Simulation summary

Calculations on Rb4MnZr2Cl12 (R-3m) with r2SCAN+rVV10 (remark: the magnetic order is undecided) yield a largest atomic moment of 4.12 μB, a magnetisation of 0.00 T and a lead of parallel spins over the best other order of -1 meV per magnetic atom.
With r2SCAN+rVV10, we obtain for orthorhombic BiCdO$_2$I (#36) an energy of formation of -1.17 eV per atom.
With r2SCAN meta-GGA, we obtain for orthorhombic lithium copper oxide (LiCu$_2$O$_3$) (#59) a share of sunlight that a flat surface absorbs of 59 %, a transmittance of daylight through a film 200 nm thick of 0.0 %, a ratio of the second-greatest to the greatest of the three principal plasma energies of 0.21, a reflectance at 555 nm of 38 %, a plasmonic quality −ε1/ε2 at 555 nm of 0.00 and a contrast of the reflectance between polarisations at 555 nm of 24 points.
Calculations on H3B3O3 (R3) with r2SCAN+rVV10 yield a volume of 11.5 Å³ per atom.
Calculations on HfS2 (Pa-3) with r2SCAN+rVV10 yield a lowest optical vibration of -72 cm⁻¹ and a highest vibration at Γ, with the longitudinal shift of 360 cm⁻¹.
Calculations on rhombohedral lithium copper tin oxide (LiCu$_3$Sn$_3$O$_8$) (#166) with r2SCAN meta-GGA yield a density of 5.71 g/cm³, an energy above competing phases of 80 meV/atom and a cohesive energy of 4.44 eV/atom.
With r2SCAN meta-GGA, we obtain for tetragonal BaIn$_2$Ga$_2$ intermetallic (#139) a net moment of 0.00 μB per atom.
With a symmetry test for piezoelectricity, we obtain for hexagonal LaSeF (#194) a largest harvesting figure e31,f²/ε of 0.0 GPa, a hydrostatic piezoelectric coefficient of 0.0 pC/N, a largest piezoelectric shear coefficient of 0.0 pC/N and a largest coupling of a shear thickness vibration of 0.0 %.
With r2SCAN meta-GGA, we obtain for hexagonal YbAgPb intermetallic (#187) a density of 10.80 g/cm³, an energy above competing phases of -36 meV/atom, a cohesive energy of 3.03 eV/atom and a states at Fermi level of 0.72 per eV per atom.
With r2SCAN meta-GGA, we obtain for rhombohedral CsCON (#161) (NM calculation) a calculated least direct gap of 4.53 eV.
Calculations on rhombohedral KSH (#160) with r2SCAN+rVV10 yield a mean electron mass of 0.40 electron masses.
With r2SCAN meta-GGA, we obtain for rhombohedral AgTa(BO$_3$)$_2$ (#148) a density of 6.00 g/cm³, an energy above competing phases of 40 meV/atom and a cohesive energy of 6.42 eV/atom.
With r2SCAN+rVV10, we obtain for rhombohedral NaAsF$_6$ (#148) a lowest optical vibration at Γ of 102 cm⁻¹ and a highest vibration at Γ, with the longitudinal shift of 751 cm⁻¹.
Calculations on MgGa2 (P63/mmc) with r2SCAN meta-GGA yield a lowest plasma frequency of any direction of 4.29 eV, a highest plasma frequency of any direction of 5.33 eV, a root-mean-square Fermi velocity of 8.71 10⁵ m/s, a resistivity times mean free path of 17.7 10⁻¹⁶ Ω m², a resistivity times mean free path, along the best axis of 15.7 10⁻¹⁶ Ω m² and a resistivity times mean free path, along the worst axis of 23.9 10⁻¹⁶ Ω m².
With HSE06 hybrid DFT, we obtain for tetragonal strontium magnesium tungsten nitride (SrMg$_2$WN$_4$) (#121) a calculated band gap of 4.06 eV.
With r2SCAN meta-GGA, we obtain for rhombohedral barium copper antimonide (BaCu$_4$Sb$_2$) (#166) a net moment of 0.00 μB per atom.
Calculations on tetragonal potassium barium magnesium silicide (K$_3$BaMgSi) (#129) with r2SCAN, for the best-conducting or the mean polarisation yield an energy of the lowest plasmon for the best-conducting or the mean polarisation of 6.29 eV.
With HSE06 hybrid DFT, we obtain for RbTaWN₄ (Pc) a calculated least direct gap of 2.55 eV and a calculated band gap with spin-orbit coupling of 2.42 eV.
Calculations on cubic LiMgAgSn intermetallic (#216) with r2SCAN meta-GGA yield a volume of 18.7 Å³ per atom.
With r2SCAN meta-GGA, we obtain for orthorhombic strontium lead fluoride (SrPbF$_5$) (#63) a volume of 14.3 Å³ per atom.
With HSE06+D3, we obtain for trigonal Li$_2$Ba$_2$SiH$_2$ (#164) a net moment of 0.00 μB per atom.
With vdW-DF-cx, we obtain for monoclinic Tm(OH)$_2$Cl (#11) a density of 5.86 g/cm³ and an energy above competing phases of -38 meV/atom.
Calculations on triclinic lithium strontium molybdenum nitride (Li$_2$Sr$_2$MoN$_4$) (#2) (gap: HSE06, wavelength: 589, thickness: 500) with an independent-particle absorption spectrum (PBEsol, shifted to HSE06's gap) yield a calculated height of the onset of absorption above the band gap of 0.13 eV, a refractive index at 589 nm of 2.36 and a birefringence at 589 nm of 0.095.
Calculations on monoclinic Mg$_6$Al$_6$Ge$_4$S$_{19}$ (#6) (gap: HSE06, wavelength: 589, thickness: 500) with an independent-particle absorption spectrum (r2SCAN+rVV10, shifted to HSE06's gap) yield a calculated height of the onset of absorption above the band gap of 0.24 eV, a refractive index at 589 nm of 2.47 and a birefringence at 589 nm of 0.073.